{"compound": "tetragonal potassium azide", "method": "HSE06 hybrid DFT", "calculated min. direct gap [eV]": 5.57}
{"compound": "KBiCo2O6", "space_group": "C2/m", "system": "no spin", "method": "r2SCAN meta-GGA", "calculated min. direct gap [eV]": 1.95}
{"compound": "PbAl2O4", "space_group": "Ama2", "method": "HSE06 hybrid DFT", "calculated min. direct gap [eV]": 4.98}
{"compound": "BaSrScAlPo5", "space_group": "Cmc21", "method": "HSE06 hybrid DFT", "calculated min. direct gap [eV]": 1.31}
{"compound": "ordered K0.5Li0.5NbO3", "space_group": "P4mm", "method": "HSE06+D3", "calculated min. direct gap [eV]": 3.16, "ρ [g cm⁻³]": 4.37, "energy above the lowest-energy combination of other phases [meV atom⁻¹]": 83}
{"compound": "CuSi2P3", "space_group": "Imm2", "method": "HSE06 hybrid DFT", "calculated min. direct gap [eV]": 0.26}
{"compound": "KHgSbS3", "space_group": "P21/c", "method": "HSE06 hybrid DFT", "calculated min. direct gap [eV]": 2.53}
{"compound": "Sr3BeO3Te", "space_group": "P63/mmc", "method": "HSE06 hybrid DFT", "calculated min. direct gap [eV]": 3.68}
{"compound": "NaLuTe2", "space_group": "Fd-3m", "method": "HSE06 hybrid DFT", "calculated min. direct gap [eV]": 1.96}
{"compound": "Tl2CuGaS3", "space_group": "Cm", "method": "HSE06+D3", "calculated min. direct gap [eV]": 1.60, "ρ [g cm⁻³]": 6.35, "energy above the lowest-energy combination of other phases [meV atom⁻¹]": 149}
{"compound": "BaPbO2", "space_group": "Pbcm", "method": "HSE06 hybrid DFT", "calculated min. direct gap [eV]": 3.28}
{"compound": "Ba3Zn6Si4TeO20", "space_group": "C2/m", "method": "HSE06 hybrid DFT", "calculated min. direct gap [eV]": 4.82}
{"compound": "LTP", "space_group": "R-3c", "method": "r2SCAN meta-GGA", "calculated min. direct gap [eV]": 2.99}
{"compound": "CdBr", "space_group": "P-3m1", "method": "r2SCAN+rVV10", "calculated min. direct gap [eV]": 2.36}
{"compound": "AlGeAsO6", "space_group": "P312", "method": "r2SCAN meta-GGA", "calculated min. direct gap [eV]": 3.54}
{"compound": "NaBaThF7", "space_group": "P21/m", "method": "r2SCAN meta-GGA", "calculated min. direct gap [eV]": 6.99}